Computed values

With r2SCAN ΔSCF on r2SCAN+rVV10 geometries, we obtain for an N atom (in a molecule with no bond to the surface; bonded to 2 C and Hf; one of 3 alike) of intact adsorbed HfCp(NMe2)3 on amorphous SiO2 with a surface OH density of 4.1 nm⁻² (coverage 0.69 per nm²) (remark: its lab check passed, but had no case like this; one small patch, and a learned potential made the glass; the surface is metastable, as it has a lower form; at best metastable, as a reacted form is lower) a binding energy E_b of the nitrogen 1s level with respect to the vacuum level of the surface without adsorbates (calibrated to one measured line) of 403.45 eV.
With PBEsol ΔSCF on r2SCAN+rVV10 geometries, we obtain for a surface N atom (bonded to 2 H and Si, and to Si of the adsorbate; level with the adsorbate-free surface's top heavy atom) beside intact adsorbed SiF4 on β-Si3N4(0001) with 6.0 NH2 and 6.0 NH per nm² (coverage 0.67 per nm²) (remark: its lab check passed, but had no case like this) a binding energy E_b of the nitrogen 1s level with respect to the vacuum level of the surface without adsorbates (calibrated to one measured line) of 403.81 eV and an E_B(N 1s) − E_B(substrate N 1s) of 3.26 eV.